Computed values

Calculations on diffusion of the pair of substitutional Cl and a vacancy on Si sites along the (110) twin boundary in MnP-type NiSi with r²SCAN (remark: not checked against measurements) yield a segregation energy of the defect from the NiSi lattice interior (negative = trapped at the boundary) of -1.29 eV.